Computed values

compound; space group; case; functional; result
FeMn4VC2; No. 2; double counting: fixed, bands: pbesol, kelvin: 600; PBEsol+DMFT at 600 K with a fixed double counting; magnetic-ion character at the poorer band edge in DMFT, set to 0 if gapless or if a wide band determines the gap 0.00 %
RuTiS3; No. 6; -; r2SCAN+rVV10; formation energy -1.15 eV per atom
MnY3O6; No. 2; -; r2SCAN+U; mean atomic volume 13.7 A^3/atom
CrLi2O3; No. 70; -; r2SCAN+U; net spin moment 0.00 μB/atom
HfMg2As; No. 63; -; r2SCAN+rVV10; net spin moment 0.00 μB/atom
Sn5MgN4; No. 187; -; r2SCAN+rVV10; net spin moment 0.00 μB/atom
PbPd5Co2SeS (114); No. 107; -; DFT-r2SCAN; γ_surf 0.90 J/m^2
V2SnO5; No. 15; -; r2SCAN+U; net spin moment 0.00 μB/atom
Sn2PtMg; No. 139; -; DFT-r2SCAN; formation energy -0.29 eV per atom
Li3WO5H; No. 2; -; DFT-r2SCAN; mean atomic volume 9.4 A^3/atom
Al3NiSiN5; No. 55; no spin; DFT-r2SCAN; mean atomic volume 10.4 A^3/atom
Bi2SiS5; Pna21; -; r2SCAN+rVV10; net spin moment 0.00 μB/atom
AlGaPt; No. 216; -; DFT-PBEsol; mean atomic volume 17.1 A^3/atom
AuSbS3; No. 62; -; r2SCAN+rVV10; calculated minimum vertical gap between the valence and conduction bands 0.58 eV
HfGa2O5; No. 15; -; DFT-r2SCAN; mean atomic volume 10.9 A^3/atom
CoPrH; No. 141; -; DFT-r2SCAN; mean atomic volume 17.2 A^3/atom